First-principles data

According to r2SCAN+rVV10, B substituting for Si at the coincidence interface of Pnma NiSi(010) with two sheets of graphene (most favourable site, one solute atom every 1.13 nm², surface cells coinciding 4:21, rotation angle 12.6°, graphene strained 2.4%/1%) (remark: an idealized interface, with no sites tried inside the graphene) has a d_min(B-Ni) at the B solute of 1.99 Å, a d_min(B-Si) at the B solute of 2.37 Å, a Bader partial charge of the B impurity atom of -0.24 e and a boron solute atomic volume from Voronoi analysis of 9.0 Å^3.